- Sc5Se4S (space group Immm), (010) surface, 8.0 Å film: GGA-PBEsol surface energy σ 0.50 J/m^2
- Nb6RhW (space group I4/mmm), (100) surface, 6.8-Å-thick slab: HSE (remark: doubtful: it includes the strain energy of another functional's geometry) surface energy σ 2.67 J/m^2